DFT results

Within transition-state theory with Eckart tunneling on r2SCAN-D4//ωB97X-D3(BJ), the gas-phase abstraction step Co(TMEDA)Cl2 + CH3 → Co(CH3N(CH2)CH2CH2N(CH3)CH3)Cl2 + CH4 (tmeda: tetramethylethylenediamine) (remark: not checked against measurements; spin-contaminated) is found to have a log₁₀ of the second-order rate constant (cm³ molecule⁻¹ s⁻¹) in the infinite-pressure limit at 100 °C of -17.5, a log₁₀ of the second-order rate constant (cm³ molecule⁻¹ s⁻¹) in the infinite-pressure limit at 200 °C of -16.9, a log₁₀ of the second-order rate constant (cm³ molecule⁻¹ s⁻¹) in the infinite-pressure limit at 300 °C of -16.3 and a log₁₀ of the second-order rate constant (cm³ molecule⁻¹ s⁻¹) in the infinite-pressure limit at 400 °C of -15.9. the ligand-exchange pathway from IrCl(CO)3 + Al(C2H5)3 to Ir(C2H5)(CO)3 + Al(C2H5)2Cl in the gas phase was studied in transition-state theory with Eckart tunneling on r2SCAN-D4//ωB97X-D3(BJ) (remark: not checked against measurements; overstated, as the saddle lies below the reactants), where its log₁₀ of the second-order rate constant (cm³ molecule⁻¹ s⁻¹) in the infinite-pressure limit at 100 °C equals -10.8, its log₁₀ of the second-order rate constant (cm³ molecule⁻¹ s⁻¹) in the infinite-pressure limit at 200 °C equals -12.1, its log₁₀ of the second-order rate constant (cm³ molecule⁻¹ s⁻¹) in the infinite-pressure limit at 300 °C equals -12.8 and its log₁₀ of the second-order rate constant (cm³ molecule⁻¹ s⁻¹) in the infinite-pressure limit at 400 °C equals -13.4.